Compound	System	Theory	Remark	Result
Nb(CO)* dissociation to Nb* + CO* over Si-terminated NbSi2(10-12)	-	RPBE//rev-vdW-DF2	this method puts whole depositions too far uphill; the surface itself rearranges	ΔE_rxn (species adsorbed separately) 0.24 eV
hydroxylated (-111) face of monoclinic-phase HfO2 with singly coordinated OH at 2.3 nm⁻² and bridging OH at 2.3 nm⁻²	band of the bend of OH bonded to Hf (one mode per cell) at the reacting site before the step O-H* + ZnEt2 → O-ZnEt* + C2H6, 1.3 nm² surface cell	rev-vdW-DF2	such values missed their lab check in r2SCAN+rVV10	vibrational frequency in the harmonic approximation 680 cm^-1
hydrolytic Si–O bond scission by H3O⁺ in aqueous acid for silicon oxynitride modeled as the Si(NH2)3-OSiH3 cluster	associative attack at 1 molar etchant, with 3 more water molecules included explicitly	ωB97M-V/SMD//B3LYP-D4	this method missed its lab check	reactant complex (RC) electronic energy relative to infinitely separated reactants -82.1 kJ mol⁻¹; electronic energy of the first transition state (Si-O bond formation) relative to the separated reactants -73.7 kJ mol⁻¹; first-intermediate (adduct) electronic energy relative to the free reactants -101.1 kJ mol⁻¹; electronic energy of TS2 (3 H transfers) relative to the separated reactants -83.5 kJ mol⁻¹; E_el(INT2, adduct) − E_el(separated reactants) -166.9 kJ mol⁻¹; electronic energy of the third transition state relative to the separated reactants (Si-O forms and 2 H transfers) -93.4 kJ/mol
HF-induced splitting of Si(OH)3-OSiH3 (SiO2 model cluster) at its Si–O bond under aqueous conditions	1 further explicit water, etchant at 1 mol/L, associative path	ωB97M-V/SMD//B3LYP-D4	this method missed its lab check	in vacuo electronic energy contribution to the free energy of activation at 25 °C 16.3 kJ mol⁻¹; continuum solvation contribution to ΔG‡ at 25 °C 0.1 kJ mol⁻¹; ΔZPVE term in ΔG‡ (25 °C) 10.1 kJ mol⁻¹; thermal enthalpy correction to ΔG‡ (excluding ZPE) at 25 °C -3.6 kJ mol⁻¹; entropic contribution (−TΔS‡) to the Gibbs free energy of activation at 25 °C 50.1 kJ mol⁻¹